- Nb3TeS5 [P31m]: r²SCAN+D3(BJ) enthalpy of formation -1.11 eV atom⁻¹
- ZnCoAl4O8 [F-43m]: PBEsol enthalpy of formation -2.54 eV atom⁻¹
- Ga4Sb3PS4 [Cm]: r2SCAN (remark: doubtful: it includes the strain energy of another functional's geometry) enthalpy of formation -0.43 eV atom⁻¹
- AlTa5C2 [P-6m2]: PBEsol enthalpy of formation -0.47 eV atom⁻¹
- GaCo2Ir2Mn2Si [P-4m2]: r2SCAN enthalpy of formation -0.51 eV atom⁻¹
- Al4AgNi [P4/mmm]: PBEsol enthalpy of formation -0.26 eV atom⁻¹
- BiPd2SbAs2 [P21]: PBEsol enthalpy of formation -0.30 eV atom⁻¹
- InCs2H4F [P4/mmm]: r²SCAN+D3(BJ) enthalpy of formation -0.74 eV atom⁻¹
- FeTeSe [P2/m]: LAK (remark: doubtful: it includes the strain energy of another functional's geometry) enthalpy of formation 0.14 eV atom⁻¹
- SnPdCuAu [Ama2]: r2SCAN enthalpy of formation -0.18 eV atom⁻¹
- Pd4Sr2As3 [I-4m2]: vdW-DF3-opt1 enthalpy of formation -0.81 eV atom⁻¹
- Al3Cu4 [Immm]: PET-MAD-S 1.6 (machine-learned potential) enthalpy of formation -0.16 eV atom⁻¹